According to DFT (PBEsol), V$_{\mathrm{Au}}^{0}$ in Cu$_3$Au (P$\bar{6}$m2) (periodic cell with 36 atoms) has a mean outward relaxation of the nearest neighbours around the defect of -0.053 Å and a largest displacement of a host atom of 0.074 Å.

At the DFT (PBEsol) level, Mg$_{\mathrm{Si}}^{0}$ in HfMg$_2$SiO$_6$ (R3) (periodic cell with 40 atoms) shows a mean outward relaxation of the nearest neighbours around the defect of 0.208 Å and a largest displacement of a host atom of 0.247 Å.

At the DFT (PBEsol) level, V$_{\mathrm{Sc}}^{0}$ in ordered Sc$_{0.5}$Al$_{0.5}$N (P4/mmm) (periodic cell with 32 atoms) shows a mean outward relaxation of the nearest neighbours around the defect of 0.043 Å and a largest displacement of a host atom of 0.077 Å.

According to DFT (PBEsol), V$_{\mathrm{Si}}^{0}$ (site 1 of 2) in ordered MgSn$_{0.25}$Ge$_{0.25}$Si$_{0.5}$N$_2$ (P1) (periodic cell with 32 atoms) has a mean outward relaxation of the nearest neighbours around the defect of 0.245 Å and a largest displacement of a host atom of 0.368 Å.

According to DFT (r2SCAN), V$_{\mathrm{S}}^{0}$ in ordered CdS$_{0.5}$Se$_{0.5}$ (R$\bar{3}$m) (periodic cell with 28 atoms) has a mean outward relaxation of the nearest neighbours around the defect of 0.193 Å and a largest displacement of a host atom of 0.206 Å.

According to DFT (r2SCAN), V$_{\mathrm{Se}}^{0}$ (site 2 of 2) in ordered CdS$_{0.6}$Se$_{0.4}$ (Cm) (periodic cell with 30 atoms) has a mean outward relaxation of the nearest neighbours around the defect of -0.351 Å and a largest displacement of a host atom of 0.554 Å.

According to r2SCAN+D3(BJ), S$_{\mathrm{Se}}^{0}$ (site 1 of 2) in ordered HfS$_{0.5}$SeTe$_{0.5}$ (P3m1) (periodic cell with 24 atoms) has a mean outward relaxation of the nearest neighbours around the defect of -0.023 Å and a largest displacement of a host atom of 0.023 Å.

According to DFT (r2SCAN), S$_{\mathrm{Se}}^{0}$ in Cd$_3$S$_2$Se (Imm2) (periodic cell with 30 atoms) has a mean outward relaxation of the nearest neighbours around the defect of -0.086 Å and a largest displacement of a host atom of 0.086 Å.

At the DFT (PBE) level, Al$_{\mathrm{B}}^{0}$ (site 1 of 2) in AlTaB$_4$ (Pmmm) (periodic cell with 24 atoms) shows a mean outward relaxation of the nearest neighbours around the defect of 0.191 Å and a largest displacement of a host atom of 0.239 Å.

At the DFT (PBEsol) level, Pt$_{\mathrm{Pd}}^{0}$ in PdPtIr$_2$Si$_4$ (Pm) (periodic cell with 32 atoms) shows a mean outward relaxation of the nearest neighbours around the defect of 0.007 Å and a largest displacement of a host atom of 0.026 Å.

According to DFT (PBE), a neutral Ti-on-Cu antisite in gamma-TiCu (P4/nmm) (32-atom cell) (remark: doubtful: the result may have an error that comes from the set-up or the analysis) has a mean outward relaxation of the nearest neighbours around the defect of 0.051 Å.

At the DFT (PBE) level, a neutral Bi-on-Ag antisite in BiAgSeTe (R3m) (28-atom cell) shows a mean outward relaxation of the nearest neighbours around the defect of 0.099 Å and a largest displacement of a host atom of 0.132 Å.